Simulation summary

Formula & Symmetry & Method & Result \\
\hline
monoclinic CuZn$_{2}$F$_{6}$ & No. 14 & r2SCAN meta-GGA & valence-band separation E$_{v1}$ − E$_{v2}$ within the VBM spin channel 0.00 eV; ΔE to VB top of opposite spin 0.70 eV \\
monoclinic gallium(II) iodide & No. 12 & r2SCAN+rVV10 & ΔH$_{f}$ -0.5 eV/atom \\
orthorhombic Ca$_{2}$Ag$_{4}$Zn$_{5}$ & No. 69 & r2SCAN meta-GGA & mean Bader effective charge Q$_{B}$ of Ca 1.42 e; mean Bader effective charge Q$_{B}$ of Ag -0.63 e; mean Bader effective charge Q$_{B}$ of Zn -0.06 e \\
Y2Ru12Si7 & P-6 & r2SCAN meta-GGA & avg. Im ε$_{inter}$ for λ from 800 to 2500 nm 49 \\